Computed values

1. FeAl (Pm-3m), -1% uniaxial strain along [001]: EAM (force field) (remark: without LO-TO splitting) highest-frequency Γ mode without LO–TO splitting 270 cm⁻¹